crystal & space group & method & atomic volume [Å^3/atom] \\
\hline
Ra5MoN5 & C2/m & r²SCAN+rVV10 & 27.7 \\
cubic Si$_3$As$_4$ & P-43m & r²SCAN & 21.7 \\